DFT results

AgAl5Te8 (space group P-42m), at 300 K by r2SCAN+rVV10 => lattice thermal conductivity 2.7 W/(m K), isotopically pure lattice thermal conductivity 2.8 W/(m K), lattice thermal conductivity in 100 nm grains 1.8 W/(m K), lattice thermal diffusivity 2.2 mm²/s, isochoric heat capacity 1.24 MJ/(m³ K), heat capacity weighted anharmonic linewidth percent of frequency 1.1
Y2C (space group Fd-3m) by r2SCAN => calculated band gap 0.00 eV; vs expt.: Y2C (R-3m): band gap 0 eV (metallic, no gap)